Computed values

| crystal | symmetry | functional | R at λ = 450 nm [%] | R at λ = 550 nm [%] | R at λ = 633 nm [%] | R at λ = 650 nm [%] |
|---|---|---|---|---|---|---|
| CoTeS | P3m1 | r²SCAN+rVV10 | 47 | 54 | 49 | 48 |
| La$_4$Rh$_7$Sb$_6$ | Im$\bar{3}$m | r2SCAN | 43 | 43 | 49 | 50 |